DFT results

1. Cu1 Na3 O12 Ta4 (space group P4_2/nmc, No. 137): HSE06 calculated least direct gap 1.25 eV, calculated band gap with spin-orbit coupling 1.18 eV